{"formula": "Cr3Nb/amorphous Al2O3 interface", "xc": "r2SCAN", "remark": "a learned potential made the glass", "vacuum work function of the separated metal slab [eV]": 3.886, "unrelaxed interfacial separation energy per unit area [J/m^2]": 2.443}
{"formula": "Zr2Ni/Ge(111) Schottky contact", "xc": "r2SCAN with HSE06 band edges", "remark": "this method failed its lab check", "n-SBH [eV]": 0.53, "p-SBH [eV]": 0.12}
{"formula": "LaSe/α-Ga2O3(0001) Schottky contact", "xc": "r2SCAN with HSE06 band edges", "remark": "this method failed its lab check", "n-SBH [eV]": 0.76, "p-SBH [eV]": 3.86}
{"formula": "magnesium substituting for gallium at the Pd(001)/GaAs(001) interface", "case": "1.56·10¹⁴ at./cm²", "xc": "r2SCAN", "remark": "the reference site may not be converged; an idealized interface; this method failed its lab check on Si and Ge", "segregation energy from bulk GaAs [eV]": -0.51}
{"formula": "I4/mcm CuAl2(110) on top of P6_3/mmc LaSeF(0001)", "xc": "r2SCAN+rVV10", "remark": "this method failed a lab check: work of separation", "ideal work of separation [J/m^2]": 0.83}
{"formula": "R-3m HgIn(11-20) on top of I4_1/amd Mo2N(001)", "xc": "r2SCAN+rVV10", "ideal work of separation [J/m^2]": 2.02, "minimum interfacial distance [Å]": 2.69, "contact potential across the interface [eV]": 0.28}
{"formula": "P-4m2 Ga2AsP(001) [zincblende (100)] on top of F-43m BeSe(100)", "xc": "r2SCAN+rVV10", "ideal work of separation [J/m^2]": 0.70, "minimum interfacial distance [Å]": 2.10, "interface dipole potential [eV]": -0.46}
{"formula": "amorphous Be2Ta2O7 on GaN", "xc": "dielectric-dependent PBE0", "remark": "a learned potential made the glass", "calculated insulator band gap [eV]": 6.199}
{"formula": "P2_1/c ZrO2(110) on top of Fm-3m Ir(100)", "xc": "r2SCAN+rVV10", "remark": "this method missed its lab check", "film material's bulk static relative permittivity normal to the interface": 21.6, "bulk high-frequency dielectric constant of the film material along the film normal": 5.01}
{"formula": "junction between Hg0.125Cd0.6875Mg0.1875Te and HgCdTe (Hg fraction 0.4375) grown on CdTe(001)", "xc": "HSE06 with spin–orbit coupling", "conduction band discontinuity ΔE_c (positive if higher in Hg0.4375Cd0.5625Te) [eV]": -0.503, "valence band discontinuity ΔE_v (positive if higher in Hg0.125Cd0.6875Mg0.1875Te) [eV]": -0.269, "calculated energy gap of Hg0.125Cd0.6875Mg0.1875Te [eV]": 1.288, "calculated energy gap of Hg0.4375Cd0.5625Te [eV]": 0.516}
{"formula": "monolayer SnS2 on TiSe2", "xc": "r2SCAN+rVV10", "unrelaxed separation energy per unit area [J/m^2]": 0.245, "height of the monolayer above the substrate surface [Å]": 3.309, "WF of the contact [eV]": 5.520, "shift of the vacuum level caused by the 2D overlayer [eV]": -0.061}
{"formula": "R-3 In6WO12(0001) on Fm-3m Mg2Sn(111)", "xc": "r2SCAN+rVV10 with HSE06 band edges", "valence band discontinuity ΔE_v (positive if higher in In6WO12) [eV]": -4.15, "conduction band discontinuity ΔE_c (positive if higher in In6WO12) [eV]": -0.47}
{"formula": "crystalline Ti3AlN4 on amorphous HfSiO4 with 2 O/nm² between them", "xc": "r2SCAN", "remark": "a learned potential made the glass; this method failed its lab check", "effective gate work function φ_m,eff [eV]": 4.488}
{"formula": "Al3Sc(111)/SrHfO3(001) stack", "xc": "r2SCAN+rVV10", "remark": "this method failed a lab check: a work of adhesion's change between two substrates", "ideal work of separation [J/m^2]": 1.33, "work of adhesion (limited to the metal's work of cohesion) [J/m^2]": 1.33, "Young contact angle θ_Y [deg]": 97}
{"formula": "junction between AlGaP (Al fraction 0.25) and AlGaP (Al fraction 0.9375) grown on Al0.75Ga0.25P(001)", "xc": "HSE06 with spin–orbit coupling", "conduction band discontinuity ΔE_c (positive if higher in Al0.9375Ga0.0625P) [eV]": -0.400, "valence band discontinuity ΔE_v (positive if higher in Al0.25Ga0.75P) [eV]": 0.425, "calculated energy gap of Al0.25Ga0.75P [eV]": 2.214, "calculated energy gap of Al0.9375Ga0.0625P [eV]": 2.239}
{"formula": "P4/nmm CuMnAs(001) on top of I4/mmm BaO2(001)", "xc": "r2SCAN+rVV10", "remark": "this method failed a lab check: work of separation", "ideal work of separation [J/m^2]": 2.39}
{"formula": "P6_3/mmc K3P(10-10)/P-4m2 AlGaAs2(100) [zincblende (110)]", "xc": "r2SCAN+rVV10 with HSE06 band edges", "valence band discontinuity ΔE_v (positive if higher in K3P) [eV]": 0.44, "conduction band discontinuity ΔE_c (positive if higher in K3P) [eV]": -0.44}
{"formula": "Pa-3 PdSb2(110) on top of Fm-3m CaF2(110)", "xc": "r2SCAN+rVV10", "minimum interfacial distance [Å]": 2.48, "interface dipole potential [eV]": 1.07}
{"formula": "I4/mcm Ta2Ni(110) on R-3m NaHF2(01-12)", "xc": "r2SCAN+rVV10 with HSE06 band edges", "remark": "this method failed a lab check: a barrier's change between two metals on one substrate", "n-SBH [eV]": 1.60, "p-SBH [eV]": 7.81}
{"formula": "P63/mmc MoTe2(0001) on F-43m InSb(111)A", "xc": "r2SCAN+rVV10 with HSE06 band edges", "valence band discontinuity ΔE_v (positive if higher in MoTe2) [eV]": -0.89, "conduction band discontinuity ΔE_c (positive if higher in MoTe2) [eV]": 0.23}
{"formula": "WTeS/WS2 van der Waals heterostructure", "xc": "HSE06 with r2SCAN's spin-orbit shift", "calculated energy gap of WS2 [eV]": 2.044, "calculated energy gap of WTeS [eV]": 1.649}
{"formula": "junction between SrTi0.25Ge0.75O3 and AgNbO3 grown on SrTi0.25Ge0.75O3(001)", "xc": "a dielectric-dependent hybrid with spin–orbit coupling", "valence band discontinuity ΔE_v (positive if higher in SrTi0.25Ge0.75O3) [eV]": -0.980, "calculated energy gap of SrTi0.25Ge0.75O3 [eV]": 4.438, "calculated energy gap of AgNbO3 [eV]": 1.959}
{"formula": "Pn-3m Cu2O(110)/Fm-3m KCl(110)", "xc": "r2SCAN+rVV10 with HSE06 band edges", "valence band discontinuity ΔE_v (positive if higher in Cu2O) [eV]": 3.69, "conduction band discontinuity ΔE_c (positive if higher in Cu2O) [eV]": -0.95}
{"formula": "ZnS0.0625Se0.9375/Zn0.375Cd0.625S on ZnSe(001)", "xc": "HSE06 with spin–orbit coupling", "conduction band discontinuity ΔE_c (positive if higher in Zn0.375Cd0.625S) [eV]": -0.519, "valence band discontinuity ΔE_v (positive if higher in ZnS0.0625Se0.9375) [eV]": 0.604, "calculated energy gap of ZnS0.0625Se0.9375 [eV]": 2.345, "calculated energy gap of Zn0.375Cd0.625S [eV]": 2.429}